Calculated properties

According to r2SCAN, CeSnS4 [P4/mmm] (remark: doubtful: the cell and its end members may not have kept one structure) has a CeS2–SnS2 mixing energy (Fm-3m endmembers as reference) of 19.58 meV per atom.
According to PBEsol, CeSn3S8 [Pm-3m, #221] (remark: doubtful: the cell and its end members may not have kept one structure) has a CeS2–SnS2 mixing energy (Fm-3m endmembers as reference) of 11.76 meV per atom.